compound; space group; case; theory; lowest optical phonon at the zone centre (negative if imaginary) [cm⁻¹]
cristobalite-type BAsO4; I-4; -; MACE-MPA-0 (machine-learned potential); 183.5
ZrTaNb4N6; P3m1, No. 156; -; PET-MAD-S 1.6 (machine-learned potential); 76.56
HfTi3Si2Ge2; Pm, No. 6; -; PET-OMAD-S (machine-learned potential); 113.7
MoSTe; R3m, No. 160; +3% (0001) biaxial strain, out-of-plane dimension fixed; PET-OMAD-S+D3(BJ) (machine-learned potential); 160.9